In-site Cu (Cu<sub>In</sub>) in bixbyite diindium trioxide in Ia-3 (charge 0, spin 1, on the In site with 6 O at a mean 2.18 Å, about S6 symmetry, nucleus: In with 6 O at 2.13 to 2.24 Å, 3.81 Å from the atom with the most spin, mean of 6 alike) was studied in r²SCAN on HSE06 geometries (remark: the sign means little, as η is near 1), where its ¹¹⁵In nuclear quadrupole coupling constant equals 110 MHz.